Simulation summary

We ran r2SCAN+rVV10 on Y3Au3Bi4 (space group P3m1) and found that its density is 9.77 g/cm³, its energy above competing phases is 128 meV/atom, its cohesive energy is 4.10 eV/atom and its states at Fermi level is 0.24 per eV per atom.

When half-Heusler IrHfSb is calculated with DFT-r2SCAN, the density is 13.09 g/cm³, the energy above competing phases is -280 meV/atom and the cohesive energy is 6.39 eV/atom.

We ran r2SCAN+D4 on the (0001) face of CdI2-type zirconium ditelluride and found that its work function is 5.02 eV.

We ran DFT-r2SCAN on monoclinic V4Th3O16 (space group P21) and found that its bulk modulus is 106 GPa.